Calculated properties

[DFT (r2SCAN)] LiMnTiO4 [C2/c]: magnetic moment = 0.00 μB per atom
[DFT (r2SCAN)] ScCr(BO3)2 [R-3] (remark: the magnetic order is undecided): magnetic moment = 0.30 μB per atom
[DFT (r2SCAN)] ordered SrSe0.25S0.75 [C2/m]: magnetic moment = 0.00 μB per atom
[HSE06+D3] zinc blende cadmium monosulfide: magnetic moment = 0.00 μB per atom
[DFT (r2SCAN)] La3TbO6 [R-3] (remark: 4f moments left out): magnetic moment = 0.00 μB per atom
[DFT (r2SCAN)] MnVS3 [P-1]: magnetic moment = 0.00 μB per atom
[r2SCAN+rVV10] Gd5Ni2Sb [I4/mcm]: magnetic moment = 4.91 μB per atom
[DFT (r2SCAN)] CaCu2Ga2 [P4/nmm]: magnetic moment = 0.00 μB per atom
[DFT (r2SCAN)] Fe13Pt3 [Pm-3m]: magnetic moment = 2.44 μB per atom
[DFT (r2SCAN)] CaHf5O11 [Cmcm]: magnetic moment = 0.00 μB per atom
[r2SCAN+rVV10] SrHfN2 [P4/nmm]: magnetic moment = 0.00 μB per atom
[DFT (r2SCAN)] Gd4O4Se3 [Amm2]: magnetic moment = 0.00 μB per atom
[DFT (r2SCAN)] Mo12Co17 [R3m] (remark: the magnetic order is undecided): magnetic moment = 0.71 μB per atom
[DFT (r2SCAN)] CaPtZn2 [Cmcm]: magnetic moment = 0.00 μB per atom
[r2SCAN+rVV10] Hg2GeSe4 [I-4]: magnetic moment = 0.00 μB per atom
[DFT (r2SCAN)] LaYZnAl3 [R3m]: magnetic moment = 0.00 μB per atom
[DFT (r2SCAN)] V4AlSiC2 [P-6m2]: magnetic moment = 0.00 μB per atom
[DFT (r2SCAN)] ε-cobalt metal [P4132]: magnetic moment = 1.81 μB per atom; vs expt.: Co (P63/mmc): saturation moment per atom 1.72 μB (extrapolated to 0 K)
[DFT (r2SCAN)] KInTe2 [I4/mcm]: magnetic moment = 0.00 μB per atom
[DFT (r2SCAN)] orthorhombic molybdenum nickel boride: magnetic moment = 0.00 μB per atom
[r2SCAN+D4] P [P63/mmc]: magnetic moment = 0.00 μB per atom
[DFT (r2SCAN)] Cr2AlB2 [Cmmm]: magnetic moment = 0.00 μB per atom
[r2SCAN+U] Fe2Ga2Sb2O9 [Pbam]: magnetic moment = 0.00 μB per atom
[r2SCANh] Ti2SnO6 [P-31m]: magnetic moment = 0.00 μB per atom
[DFT (r2SCAN)] SmFe2Co2B [Cmm2] (remark: 4f moments left out): magnetic moment = 0.00 μB per atom; vs expt.: SmFe2Co2B (P6/mmm): saturation moment per atom 1 μB
[DFT (r2SCAN)] V4Pd5 [I4/mmm]: magnetic moment = 0.00 μB per atom
[DFT (r2SCAN)] TiNiIr2 [P4/mmm]: magnetic moment = 0.00 μB per atom
[DFT (r2SCAN)] Sc2Ni4Ga3 [R-3m] (remark: the magnetic order is undecided): magnetic moment = 0.11 μB per atom
[hybrid DFT (HSE06)] Zr3O3N2 [Cmcm]: magnetic moment = 0.00 μB per atom
[DFT (r2SCAN)] Ga2CrTe4 [P-3m1] (remark: the magnetic order is undecided): magnetic moment = 0.54 μB per atom
[DFT (r2SCAN)] CsBiO2 [C2/c]: magnetic moment = 0.00 μB per atom
[DFT (r2SCAN)] Sr2ZnAl [Amm2]: magnetic moment = 0.00 μB per atom